{"formula": "the reaction CHCCCHCHO* → CHCCCHCO* + H* on Ir(100)", "xc": "optB88-vdW//rev-vdW-DF2", "remark": "the same calculation in rev-vdW-DF2 missed its lab check", "forward barrier Ea,fwd, referenced to the adsorbed reactant [eV]": 0.65}
{"formula": "Rh(acac)(CO)2* → Rh(acac)(CO)* + CO* on Rh(211) with 7.9 NH nm⁻² preadsorbed", "case": "1.78 nm² cell, acac: acetylacetonate", "xc": "optB88-vdW//rev-vdW-DF2", "remark": "the same calculation in rev-vdW-DF2 missed its lab check on clean surfaces' barriers; the barrier may be too high, as the path starts above the reactants' lowest state; the layer rearranges into a higher form than its reference, and a lower one may exist", "forward barrier Ea,fwd, referenced to the adsorbed reactant [eV]": 0.46, "transition-state energy referenced to the vapour-phase reactant [eV]": -1.60}
{"formula": "decomposition of surface-bound SiH(CH3)3 to surface-bound Si(CH3)3 and H on Ru(0001) with 9.8 coadsorbed O atoms per nm²", "case": "slab cell with a surface area of 1.02 nm²", "xc": "optB88-vdW//rev-vdW-DF2", "remark": "the same calculation in rev-vdW-DF2 missed its lab check on clean surfaces' barriers", "forward barrier Ea,fwd, referenced to the adsorbed reactant [eV]": 0.37}
{"formula": "Al(CH3)3_ad → Al(CH3)2_ad + CH3_ad on F-precovered RuAl(100) (Al-term., 13.0 F_ad/nm²)", "case": "slab cell with a surface area of 1.07 nm²", "xc": "optB88-vdW//rev-vdW-DF2", "remark": "the same calculation in rev-vdW-DF2 missed its lab check on clean surfaces' barriers; the surface itself rearranges; the layer rearranges into a higher form than its reference, and a lower one may exist; an earlier saddle may be higher", "forward barrier Ea,fwd, referenced to the adsorbed reactant [eV]": 0.20, "reverse barrier referenced to the products adsorbed separately [eV]": 1.11}
{"formula": "MoCl5(ads) → MoCl4(ads) + Cl(ads) on Mo(321) at a CH3 precoverage of 7.2 nm⁻²", "case": "slab cell with a surface area of 1.11 nm²", "xc": "RPBE//rev-vdW-DF2", "remark": "the layer rearranges into a higher form than its reference, and a lower one may exist; the search may have missed a lower arrangement of the layer; the reactant is unbound in this method, so this means little", "forward barrier Ea,fwd, referenced to the adsorbed reactant [eV]": 0.25}
{"formula": "the reaction SiH2C(CH3)(NCH3)2* → Me-amd* + SiH2* on Ni/Si-terminated NiSi(010) (axes b < a < c)", "case": "Me-amd: N,N'-dimethylacetamidinate", "xc": "RPBE//rev-vdW-DF2", "forward barrier Ea,fwd, referenced to the adsorbed reactant [eV]": 0.23}
{"formula": "splitting of chemisorbed CH3CCHC(CH2)O into adsorbed CH2CCHC(CH2)O and a hydrogen adatom on Al-terminated NiAl(100)", "xc": "RPBE//rev-vdW-DF2", "forward barrier Ea,fwd, referenced to the adsorbed reactant [eV]": 0.69}